DFT results

At the HSE06 with spin–orbit coupling level, MoSi2-type OsAl₂ shows a undoped Seebeck coefficient with scattering by density of states (600 K) of 818 μV/K and a undoped Seebeck coefficient with scattering by density of states (900 K) of 565 μV/K. According to r2SCAN, Be2 S1 Se1 [I4̄2d] has a highest phonon frequency of 640 cm-1, a mean phonon frequency of 364 cm-1, a Debye temperature of the mean phonon frequency of 699 K, a widest phonon gap of 133 cm-1, a zero point energy of 67.7 meV/atom and an isochoric specific heat at 298 K of 0.586 J/(g K). According to r2SCAN, Mn3 O2 Sb2 Sr2 [I4/mmm] (at 600 K) has a frequency below which heat is carried (50%) of 57 cm-1 and a frequency below which heat is carried (90%) of 191 cm-1. According to r2SCAN, Au2 Cu1 P1 S4 [P1] (remark: signs depend on the cell's orientation) has a piezoelectric strain coefficient (d11) of 1.0 pC/N, a piezoelectric strain coefficient (d12) of 0.4 pC/N, a piezoelectric strain coefficient (d13) of -6.8 pC/N, a piezoelectric strain coefficient (d14) of -4.9 pC/N, a piezoelectric strain coefficient (d15) of -5.6 pC/N and a piezoelectric strain coefficient (d16) of 14.6 pC/N.